First-principles data

* an O vacancy near the interface of amorphous Al2O3 on amorphous In3GaZn2O8, 6.7 Å into the amorphous In3GaZn2O8 from interface 2, at a site bonded to 4 In: HSE06 (remark: one site in one model; one charge is only metastable; the glass itself may hold the carrier; the defect moves or rebonds away from this site; not converged with the cell's size; a lower structure may be missing; this method missed its lab check) (+2/0) charge transition level above the VBM of amorphous In<sub>3</sub>GaZn<sub>2</sub>O<sub>8</sub> 2.86 eV, (+2/0) charge transition level below the CBM of amorphous In<sub>3</sub>GaZn<sub>2</sub>O<sub>8</sub> -0.60 eV, (+2/0) charge transition level above the VBM of amorphous Al<sub>2</sub>O<sub>3</sub> 3.33 eV, (+2/0) charge transition level below the CBM of amorphous Al<sub>2</sub>O<sub>3</sub> 2.11 eV